Calculations on an In atom (bonded to 5 O; to 6 O without the defect; 2.51 Å from the defect) at an O vacancy (charge +2; the missing O was bonded to 1 In, 1 Ga and 2 Zn; nearest metals Zn at 2.2 Å, In at 2.5 Å, Ga at 2.7 Å, Zn at 3.0 Å and In at 3.5 Å) in amorphous InGaZnO4 cooled from the melt at 3 K/ps with r2SCAN (remark: such values missed their lab check, which had only other elements; a learned potential made the glass; includes a lasting rearrangement of the glass) yield a ¹¹⁵In NMR quadrupolar coupling parameter C_Q of -346 MHz and a η (EFG) of 0.25.